DFT results

Crystal  Space group  Theory  Result  experiment
rhombohedral BiGaN2  R-3m  DFT (PBEsol)  density 9.883 g/cm³; mean distance to the nearest neighbour 2.275 Å; lattice constant a 3.291 Å; lattice constant c 16.48 Å; mean distance from the Bi site to its 6 nearest neighbours 2.515 Å  -
WC-type NbN  -  DFT (PBEsol)  density 8.341 g/cm³; mean distance to the nearest neighbour 2.215 Å; lattice constant a 2.934 Å; lattice constant c 2.856 Å; shortest distance from Nb to another atom 2.215 Å  a = 2.95, c = 2.772 Å (WC type, N-deficient, NbN0.80-NbN0.90); NbN (phase not stated): density 8.4 g/cm³ (298 K)
tetragonal Hf3NbO8  P4/mmm  DFT (PBE)  density 9.612 g/cm³; mean distance to the nearest neighbour 2.193 Å; lattice constant a 3.594 Å; lattice constant c 10.11 Å; mean distance from the Nb site to its 8 nearest neighbours 2.179 Å  -
hexagonal MoCo2  P63/mmc  DFT (PBEsol)  density 10.19 g/cm³; mean distance to the nearest neighbour 2.422 Å; lattice constant a 4.619 Å; lattice constant c 7.545 Å; mean distance from the Mo site to its 16 nearest neighbours 2.737 Å  -
monoclinic Hf5S3Se7  Cm  PBE+D3(BJ)  density 7.244 g/cm³; mean distance to the nearest neighbour 2.596 Å; lattice constant a 22.51 Å; lattice constant b 3.685 Å; lattice constant c 8.803 Å; β of the conventional cell 104.6 °  -
orthorhombic TiNbAl4  Amm2  DFT (PBE)  density 4.207 g/cm³; mean distance to the nearest neighbour 2.729 Å; lattice constant a 3.790 Å; lattice constant b 3.922 Å; lattice constant c 13.21 Å; mean distance from the Nb site to its 12 nearest neighbours 2.855 Å  -
trigonal In4AlBAs6  P3m1  DFT (PBEsol)  density 5.267 g/cm³; mean distance to the nearest neighbour 2.465 Å; lattice constant a 4.098 Å; lattice constant c 20.52 Å; mean distance from the As site to its first shell of neighbours 2.582 Å  -
MnFePtPd5  Pmmm  DFT (PBEsol)  density 12.28 g/cm³; mean distance to the nearest neighbour 2.699 Å; lattice constant a 3.850 Å; lattice constant b 5.424 Å; lattice constant c 5.425 Å; mean distance from the Pd site to its 12 nearest neighbours 2.716 Å  -
trigonal Ti3Mo3C2N4  P3m1  r2SCAN meta-GGA  density 7.003 g/cm³; mean distance to the nearest neighbour 2.148 Å; lattice constant a 2.928 Å; lattice constant c 16.33 Å; mean distance from the Ti site to its 6 nearest neighbours 2.139 Å  -
trigonal Tl4Ga4SSe7  P3m1  r²SCAN+D3(BJ)  density 6.426 g/cm³; mean distance to the nearest neighbour 2.566 Å; lattice constant a 3.899 Å; lattice constant c 33.00 Å; mean distance from the Tl site to its 4 nearest neighbours 2.709 Å  -
trigonal In3Al3N4Sb2  P3m1  PBE+D3(BJ)  density 5.946 g/cm³; mean distance to the nearest neighbour 2.209 Å; lattice constant a 3.199 Å; lattice constant c 22.84 Å; mean distance from the Sb site to its first shell of neighbours 3.042 Å  -
orthorhombic Nb2WRuO8  Pmmm  DFT (PBEsol)  density 7.412 g/cm³; mean distance to the nearest neighbour 1.983 Å; lattice constant a 2.853 Å; lattice constant b 6.835 Å; lattice constant c 6.877 Å; mean distance from the Ru site to its 6 nearest neighbours 2.052 Å  -